Computed values

thermal atomic layer deposition of ruthenium from Ru(2,4-dimethylpentadienyl)2 and HCOOH on the Ru(10-11) surface, doses: 10 Pa for 2 s then 100 Pa for 10 s, with 5 s purges, dmpd: 2,4-dimethylpentadienyl by a mean-field microkinetic model on optB88-vdW//rev-vdW-DF2 (worse than guessing on published processes) (remark: this model missed its lab check; the model has no sink for the precursor's carbon, so any that stays limits growth; no growth of Ru, with solid C favoured; that may be false, as this functional puts deposition too far uphill) → net Ru growth per cycle (100 °C) 0.00 atoms/nm², net Ru growth per cycle (200 °C) 0.044 atoms/nm²